DFT results

When a rearranged form of fluorinated β-Ga2O3(010), with terminal F and bridging F, after replacing 0.7 O per nm² by 2 F each (1.37 nm² cell) is calculated with r2SCAN+rVV10 (remark: a rebuilt layer, which a real surface needn't reach; from a provisional projection), the ICOHP averaged over the intact back bonds from surface Ga carrying 1 added F to its F and O neighbors, after modification is -5.11 eV.